Within DFT-PBEsol, kotulskite (PdTe) in P63/mmc is found to have an incompressibility of 117 GPa.